With DD-RSH-CAM with spin-orbit coupling, we obtain for NaAgI2 (P4/mmm) a calculated band gap of 2.85 eV.